## monoclinic Zn4GeS6 (No. 9), lattice fixed to that of Zn4SiS6
HSE06@PBE results
computed smallest direct gap: 2.306 eV

## trigonal CoCuSn2 (No. 164)
PBEsol results
cell parameter a: 3.974 Å
length of lattice vector c: 5.053 Å
D_calc: 8.646 g/cc
average nearest-neighbour interatomic distance: 2.548 Å

## orthorhombic Al2GaBNP3 (No. 38)
SevenNet-0 (machine-learned potential) results
heat of formation: -0.45 eV atom⁻¹

## orthorhombic YNbO4 (No. 65), at p = 3 GPa
PBE results
electron effective mass: 0.87 m₀